Calculated properties

According to DFT (r2SCAN), an O atom (bonded to 2 Ga and 1 Zn; 2.81 Å from the defect) at an O vacancy holding one H (charge +1; as H on metal; the missing O was bonded to 2 Ga and 1 Zn; nearest metals Ga at 1.9 Å, Zn at 2.0 Å, Ga at 2.5 Å, Ga at 2.5 Å and Zn at 3.5 Å) in amorphous Ga-Zn oxide (Ga:Zn = 2:1) (remark: not checked against measurements; a learned potential made the glass; includes a lasting rearrangement of the glass; without the cell's charged background, about 0.2 eV higher per unit of positive charge; with the core hole its sign may differ) has an initial-state chemical shift of the O 1s binding energy from its mean in the defect-free film of 0.31 eV and an O 1s binding energy shift without final-state effects, relative to the same atom in the absence of the defect of -0.01 eV.

At the DFT (r2SCAN) level, an O atom (bonded to 2 In and 1 Ga; 3.69 Å from the defect) at interstitial H (charge -1; as a hydroxyl; nearest metals In at 2.6 Å, In at 2.8 Å, In at 2.8 Å, In at 2.8 Å and Ga at 2.8 Å) in amorphous In-Ga oxide (In:Ga = 2:1) (remark: not checked against measurements; a learned potential made the glass; metals trap two of the electrons, and in HSE06 such forms are almost never as stable as charge +1; includes a lasting rearrangement of the glass; without the cell's charged background, about 0.2 eV higher per unit of positive charge; with the core hole its sign may differ) shows an initial-state chemical shift of the O 1s binding energy from its mean in the defect-free film of 0.09 eV and an O 1s binding energy shift without final-state effects, relative to the same atom in the absence of the defect of 0.35 eV.

At the one-shot HSE06 on r2SCAN+rVV10 orbitals and geometries level, an isolated slab with 6 metal-atom layers built from bulk ferroelectric Pca21 Hf$_{0.5}$Zr$_{0.5}$O$_2$ in the (111) orientation (polar axis c, Hf and Zr in alternate planes, with 1 × (OH⁻ added on the positive face and H⁺ added on the negative face), doped with 2 La for Hf and 1 O vacancy per 45 Å² cell, dopants in the outermost cation layer at the polarization's positive face) (remark: not checked against measurements) shows a La solution energy with hexagonal La$_2$O$_3$ as reactant and monoclinic HfO$_2$ as product of -1.112 eV per La.

According to ωB97X-D3(BJ), the saddle point for the gas-phase ZrH$_2$Cl$_2$ + SiH$_4$ → ZrH$_3$Cl + SiH$_3$Cl ligand-exchange reaction (on the singlet surface) has a r(Zr–Cl) for the bond being broken of 2.57 Å, a Zr-Cl Mayer bond order (breaking bond) of 0.51, a r(Si–H) for the bond being broken of 1.65 Å, a Si-H Mayer bond order (breaking bond) of 0.52, a length of the forming Zr–H bond of 1.96 Å and a Mayer's bond order for the nascent zirconium-hydrogen bond of 0.40.

According to DFT-PBEsol, antisite disorder in AlSc$_2$ in P6$_3$/mmc (LRO parameter 0.01, ordered = 1, random = 0) (remark: the lattice partly rebuilt itself on relaxing; a cell changed shape, which a film might not allow) has a root-mean-square displacement of atoms from their ideal lattice positions of 0.79 Å and an ε₁,max over all cells, relative to the perfect crystal at equal volume, ±2 points of 3.3 %.

At the DFT (r2SCAN) level, a defect pair of an arsenic monovacancy and a zinc substitutional on gallium in CuAu-I ordered GaInAs$_2$ in P-4m2 (ordered alloy, lowest-energy configuration for each charge state) (remark: one charge would lose its carrier to a band; not checked against measurements) shows a (+2/0) transition level above the valence band of -0.22 eV, a ∂(ε(+2/0) − E$_{VBM}$)/∂P of -110 meV/GPa and a ∂(E$_{CBM}$ − ε(+2/0))/∂P of 206 meV/GPa.

According to r2SCAN+rVV10, wurtzite Zn$_{0.67}$Mg$_{0.33}$O(0001) sandwiched between short-circuited Zr(0001) electrodes (8 cation planes thick, ordered alloy with zigzag chains of the rarer cation, hcp Zr strained to fit the film, single domain, at the interface that the polarization points away from) (remark: not checked against measurements; an interface reacted) has an interplanar distance from the film's interfacial cation layer to the nearest electrode plane of 2.29 Å, an intralayer buckling of the electrode's 1st layer of 0.02 Å, a σ$_{Bader}$ (electrode half next to the interface) of 16.34 e/nm², a mean O Bader charge (outermost O sites of the film) of -1.49 e and a Δz$_{max}$ of the film's O beyond its outermost cations of 3.60 Å.

According to DFT (r2SCAN), a defect pair of a hydrogen interstitial and an aluminum monovacancy in zinc blende AlAs (global-minimum configuration found for each charge state) (remark: not checked against measurements) has a lowest principal value of the defect elastic dipole, q = -1, Fermi energy at the valence-band maximum (expansion positive) of -4.5 eV, an elastic dipole tensor, middle principal component, q = -1, E$_F$ at VBM, positive if the defect expands the lattice of -0.9 eV and a P$_1$ in the -1 charge state for E$_F$ = E$_v$ (elastic dipole principal values ordered P$_1$ ≥ P$_2$ ≥ P$_3$, positive for dilatation of the crystal) of 0.8 eV.

At the PBE0-D3(BJ)/SMD//B3LYP-D4 level, the aqueous cleavage of the Si-N bond of Si(OH)3-NHSiF3 (a cluster model of silicon nitride) by OH⁻ (3 further explicit waters, etchant at 1 mol/L, associative path) (remark: this method missed its lab check; no saddle was found, so a constrained structure stands in for it) shows a free energy of the second transition state (Si–N bond breaking) relative to the isolated reactants at 25 °C of 41.9 kJ/mol.

At the HSE06-D3(BJ)//r2SCAN+rVV10 level, the reaction CdI* + F* → Cd vacancy + CdFI(g) at a top Cd atom (originally bonded to 7 F) on CdF$_2$(111) facet (1.50 nm^2 surface supercell) (remark: not checked against measurements) shows a desorption energy (E$_{des}$) of the etch product of 4.29 eV.

According to ωB97M-V/SMD//B3LYP-D4 with no outer waters, the [Mg(NO$_3$)(OH)(H$_2$O)$_4$] species in an aqueous medium (octahedral, singlet, ligand bound by 1 O; ligand, in any protonation state: nitrate) has a Mg partial atomic charge (IAO) of 1.65 e, a sum of IAO partial charges over the atoms of the NO$_3$ ligand of -0.89 e, an average IAO charge per water ligand of 0.04 e, an IAO charge on the hydroxide ligand of -0.90 e and a most positive H atomic charge (IAO) of 0.430 e.

At the ωB97X-D3(BJ) level, the product-complex minimum on the gas-phase potential energy surface for the protolysis NbHF$_4$ + H$_2$ → NbH$_2$F$_3$ + HF (spin-zero state) shows a H-F bond distance (bond that forms during the reaction) of 0.94 Å and a Mayer bond order (MBO) of the H–F bond created during the reaction of 0.91.

According to hybrid DFT (HSE06), a defect pair of a germanium substitutional on lanthanum and a fluorine substitutional on oxygen in A-type La$_2$O$_3$ (charge -1, spin 1/2, on the O site with 4 La at a mean 2.39 Å, about C1 symmetry, nucleus: Ge with 2 O at 1.93 to 1.99 Å and 1 La at 3.24 Å, part of the defect and with the most spin) (remark: this charge is never the stable one; the sign means little, as η is near 1) has a ⁷³Ge quadrupolar coupling constant of 49.3 MHz and an EFG asymmetry parameter η of 0.92.

At the r2SCAN+rVV10 + SOC level, single Si adatom on a freestanding 1T-PtSe$_2$ monolayer (remark: the same atoms are lower as another defect; such values missed their lab check) shows a (0/−1) acceptor level above the valence band of 1.06 eV, a (0/−1) acceptor level below the conduction band of 0.34 eV and a Fermi-level position of the 0/-1 charge-state transition, with the vacuum level as zero of -4.70 eV.

At the DFT (r2SCAN) level, the C-C pair (C off-centre on a vacant Ni site) in NiSi in Pnma (MnP prototype, supercell of 96 sites, d = 5.11 Å, d$_{site}$ = 4.08 Å, no host neighbours in common, both C next to 4 Si and 1 Ni each) (remark: not checked against measurements; may include binding to the vacancy beside C; the interaction reaches far, so further shells and periodic images may matter) shows a pair binding energy (positive when binding is favorable) of 0.178 eV.

At the optB88-vdW//rev-vdW-DF2 level, the reaction Hf(CH3)2Cp2* → Hf(CH2)(CH3)Cp2* + H* on Hf/N-terminated HfN(100) (remark: the same calculation in rev-vdW-DF2 missed its lab check; the barrier may be too low, as DFT didn't follow the whole path) shows an E$_a$,app (from the gas-phase reactant) of -0.10 eV.

According to r2SCAN+rVV10, the band of the O-H stretch of hydrogen-bonded OH bonded to In and Si (one mode per cell) at the reacting site after the step In-O-H* + HfCl4 → In-O-HfCl3* + HCl (earlier: InMe3 binds at O-H and loses Me as CH4, then H2O replaces the grafted group's Me with OH, releasing CH4 (twice)) on α-cristobalite SiO2(101) with 4.9 single silanols per nm² (1.6 nm² cell) (remark: such values missed their lab check in r2SCAN+rVV10; the product may have lower forms) has a harmonic vibrational frequency of 3259 cm^-1 and a ν̃_harm with H replaced by ²H of 2378 cm^-1.

According to LAK on r2SCAN geometries, a Zn atom (bonded to 3 O and 1 H; to 4 O without the defect; 1.73 Å from the defect) at an O vacancy holding two H (charge 0; as two H on metals; the missing O was bonded to 2 In and 2 Zn; nearest metals In at 2.1 Å, Zn at 2.2 Å, Zn at 2.4 Å, In at 2.8 Å and Zn at 3.0 Å) in amorphous ternary oxide containing indium and zinc in a mole ratio of 1 to 2 (remark: such values missed their lab check; a learned potential made the glass; includes a lasting rearrangement of the glass) has a ⁶⁷Zn quadrupolar coupling constant C_Q of -15.7 MHz.

At the PBEsol ΔSCF on HSE06 geometries level, a Zr atom (bonded to 6 O at 2.07 to 2.29 Å; 2.1 Å from the defect's centre; 4.8 Å into the amorphous ZrO2 from the other interface) at an O vacancy (charge 0; 5.5 Å into the amorphous ZrO2 from the interface) in a stack of amorphous ZrO2 on amorphous Al2O3 (remark: atoms' shifts narrowly missed their lab check; one small model of the interface) shows a defect-induced shift in the Zr 3d binding energy of the same atom of -0.93 eV, a Zr 3d binding-energy shift excluding final-state screening, vs. the same atom with no defect of -0.40 eV and a contribution of final-state screening to the zirconium 3d XPS shift compared with the same atom without the defect of -0.53 eV.

At the hybrid DFT (HSE06) level, a defect pair of a phosphorus substitutional on silicon and a boron substitutional on silicon in sinoite (Si$_2$N$_2$O) (global-minimum configuration found for each charge state) (remark: the pair may not be bound; not checked against measurements) shows a thermodynamic transition level ε(0/-2) relative to the valence band maximum at a hydrostatic volumetric strain of -1.5% of 5.310 eV, a thermodynamic transition level ε(0/-2) relative to the valence band maximum at a hydrostatic volumetric strain of +1.5% of 5.209 eV, a Fermi level above E$_V$ at which the stable charge state changes between 0 and -2, with +2% biaxial strain in the (001) plane of 5.231 eV, a thermodynamic transition level ε(0/-2) relative to the valence band maximum, uniaxial stress along [100] giving -1% strain of 5.223 eV and a thermodynamic transition level ε(0/-2) relative to the valence band maximum, uniaxial stress along [100] giving +1% strain of 5.290 eV.

According to hybrid DFT (HSE06), V_O near the a-La$_2$O$_3$/a-HfO$_2$ interface (at a depth of 1.3 Å in amorphous HfO$_2$ from interface 1, with 3 Hf and 1 La nearest neighbors) (remark: one site in one model; a nearby site is lower; a lower state of another sort isn't counted; includes a wider rearrangement of the stack; this method missed its lab check) has an effective correlation energy U (negative for negative-U behavior), charge state 0 of 0.79 eV.

According to r2SCAN+rVV10 with HSE06 band edges, a palladium substitutional on hafnium in 1T-HfS$_2$ (remark: a further charge may be stable; a charge may not be stable; a lower state may be missing) has a lower end of the stable charge-state range of -2 e.

According to DFT-PBEsol, the band of the bend of OH bonded to two Zn (mixed with the bend of OH bonded to Ga; the higher in wavenumber of 2 such; one mode per cell) at the reacting site before the step O-H* + O-SiH2(NEt2)* → (O)2SiH2* + HNEt2 (earlier: SiH2(NEt2)2 binds at O-H and loses NEt2 as HNEt2) on amorphous InGaZnO$_4$ surface carrying 6.9 × 10¹⁴ OH/cm² (supercell cross-section 1.2 nm²) (remark: such values missed their lab check in r2SCAN+rVV10; one small patch, and a learned potential made the glass) has a harmonic vibrational frequency of 930 cm^-1.

According to hybrid DFT (HSE06), H_i defect in amorphous In-Sn oxide, cation ratio In:Sn = 9:1 (averaged over samples) (remark: a learned potential made the glass; the activation energy is too high, to judge by measurements on In-Ga-Zn oxides) has a long-range migration barrier from the lowest-energy site, charge state +1 of 1.24 eV.